{"formula": "chalcopyrite copper indium sulfide", "case": "(001) in-plane biaxial strain of +3%", "xc": "DFT (r2SCAN)", "out-of-plane strain ε⊥ for the (001) orientation [%]": -4.025}
{"formula": "SrTiPt2Ga", "sg": "I-4m2", "case": "-0.5% biaxial strain in the (001) plane", "xc": "DFT (r2SCAN)", "out-of-plane strain ε⊥ for the (001) orientation [%]": 0.531}